## Si(100)-(2×1), with one H on each dimer atom, band of the Si-Cl stretch of Cl bonded to Si (mixed with the Si-Si stretch of Si bonded to three Cl and Si; one mode per cell) at the reacting site after the step Si-H* + SiCl4 → Si-SiCl3* + HCl, 1.2 nm² cell
r²SCAN+rVV10 results
remark: the product may have lower forms
share of the assigned vibration in the band: 55 %